Computed values

freestanding HfO$_{2}$ membrane with (001) faces and 6 cation layers, derived from the monoclinic P21/c polymorph, bare 1×2 slab
functional: one-shot HSE06 on r²SCAN+rVV10 orbitals and geometries
remark: not checked against measurements; the k-mesh can miss a band edge
electron affinity from the bulk CBM, averaged over both surfaces: 3.04 eV

the gas-phase dissociative electron attachment e⁻ + RuOF3 → RuOF2 + F⁻
functional: CCSD(T)//ωB97X-D3(BJ)
remark: not checked against measurements; some of this molecule's thresholds have a large triples correction
minimum energy thermochemically required for the reaction at 0 K: -0.46 eV

dissociation of adsorbed N$_{2}$ into 2 N adatoms on the Al-terminated Al$_{3}$Ta(110) surface
functional: harmonic transition-state theory on r²SCAN+rVV10//rev-vdW-DF2
remark: the same calculation in rev-vdW-DF2 missed its lab check on barriers
log10 of the forward rate constant in s⁻¹ at 200 °C: 11.2
log10 of the forward rate constant in s⁻¹ at 300 °C: 11.6
log10 of the forward rate constant in s⁻¹ at 400 °C: 11.8
log10 of the reverse rate constant in s⁻¹ at 300 °C, per site at unit coverages: -3.1
base-10 logarithm of the reactive sticking coefficient at 300 °C: -5.2

the gas-phase dissociative electron attachment e⁻ + Mo(cod)(CO)2 → Mo(cod)(CO)⁻ + CO, cod: 1,5-cyclooctadiene
functional: ωB97M-V//ωB97X-D3(BJ)
remark: not checked against measurements
minimum energy thermochemically required for the reaction at 0 K: 0.90 eV

L12 MgAg$_{3}$, Fuchs–Sondheimer p = 0, no grain-boundary scattering, averaged over orientations
functional: r²SCAN + a Boltzmann size-effect model
remark: not checked against measurements; its bulk resistivity comes from a calculation that missed its lab check
square-wire resistivity at 295 K and 5 nm linewidth: 20.1 μΩ cm
square-wire resistivity at 295 K and 10 nm linewidth: 11.6 μΩ cm
square-wire resistivity at 295 K and 20 nm linewidth: 7.22 μΩ cm
square-wire resistivity at 295 K and 50 nm linewidth: 4.60 μΩ cm

gas-phase dissociative ionization e⁻ + Ru(C2Me2)(CO)4 → Ru(C2Me2)(CO)3⁺ + CO + 2 e⁻, C2Me2: 2-butyne
functional: r²SCAN-D4//ωB97X-D3(BJ)
remark: not checked against measurements
minimum energy thermochemically required for the reaction at 0 K: 8.53 eV

a-InGaZnO (In:Ga:Zn = 3:1:1), O atom (bonded to 3 In and 1 Zn; 3.29 Å from the defect) at interstitial H (charge -1; as H on metal; nearest metals In at 1.7 Å, In at 2.1 Å, In at 3.1 Å, In at 3.5 Å and Ga at 4.0 Å)
functional: r2SCAN
remark: such values missed their lab check; a learned potential made the glass; usually not the lowest form at this charge; includes a lasting rearrangement of the glass
¹⁷O quadrupolar coupling constant C_Q: -1.42 MHz
asymmetry η$_{Q}$ of the quadrupole coupling tensor: 0.68

O on the clean ($\bar{1}$11) surface of monoclinic ZrO$_{2}$, adsorbate surface density 0.75 × 10¹⁸ m⁻²
functional: HSE06-D3//r²SCAN+rVV10
remark: not checked against measurements
adsorbate binding energy E$_{b}$ (more negative = stronger binding): -2.59 eV
E$_{ad}$ referenced to 0.5 O$_{2}$: 0.13 eV

short-circuited Ru(0001)/Hf$_{0.5}$Zr$_{0.5}$O$_{2}$(111)/Ru(0001) capacitor with a polar Pca2_1 film, 6 cation planes thick, ordered alloy, hcp Ru strained to fit the film, abrupt single-domain model, polarization counted from cubic fluorite, with 1/2 O removed and 1/2 F added for each outermost cation at its top interface, polarized toward the top interface, planes counted from the interface that the polarization points away from
functional: r²SCAN+rVV10
remark: not checked against measurements
layer-resolved out-of-plane cation–anion polar shift (cation layer 1): 0.15 angstrom
layer-resolved out-of-plane cation–anion polar shift (cation layer 2): 0.18 angstrom
layer-resolved out-of-plane cation–anion polar shift (cation layer 3): 0.17 angstrom
layer-resolved out-of-plane cation–anion polar shift (cation layer 4): 0.17 angstrom
layer-resolved out-of-plane cation–anion polar shift (cation layer 5): 0.17 angstrom

Mo (Im-3m), Ti on Mo's site next to a vacancy of Mo, in the lowest form on its migration path
functional: PBEsol
remark: a rival form or path lies close; this method missed its lab check
Ω$_{rel}$: -6.1 Å^3

an isolated pair of neutral Ar and Br atoms, lowest electronic state found, classical scattering by the repulsive part of the potential, by centre-of-mass energy
functional: scalar-relativistic PBE0
remark: not checked against measurements
σ$_{m}$ at 100 eV: 4.08 Å²
σ$_{m}$ at 300 eV: 2.39 Å²
σ$_{m}$ at 1000 eV: 1.14 Å²
σ$_{m}$ at 3000 eV: 0.550 Å²

amorphous Si$_{3}$N$_{4}$ with 4.3×10¹⁴ cm⁻² NH$_{2}$ and 4.3×10¹⁴ cm⁻² NH, reaction Mo(CO)6 → Mo(CO)5* + CO at a full inhibitor layer of HCOOH (bound by HCOOH + NH2* → CHO2* + NH3; 4.3 per nm²), 1.16 nm² supercell, gas pressure 10 Pa
functional: transition-state theory on ωB97M-V//r²SCAN+rVV10
remark: not checked against measurements; an unconfirmed saddle; its edge-sharing tetrahedra may be unusually reactive; one patch of a glass that a learned potential made; the slab has a lower form; with estimated vibrations
decadic logarithm of the rate coefficient in s⁻¹ for reaction out of the adsorbed state at 250 °C: -0.4